DFT results

ScTaP2 in I41/amd by HSE06 hybrid DFT → theoretical VBM–CBM gap 0.00 eV